MgB7 (space group Imma) by r2SCAN → average on-site IFC (Mg) 136 N/m, average on-site IFC (B) 335 N/m
orthorhombic Pd1 Rb2 Te2 (space group Immm) by r2SCAN+rVV10 → average on-site IFC (Rb) 27 N/m, average on-site IFC (Pd) 133 N/m, average on-site IFC (Te) 91 N/m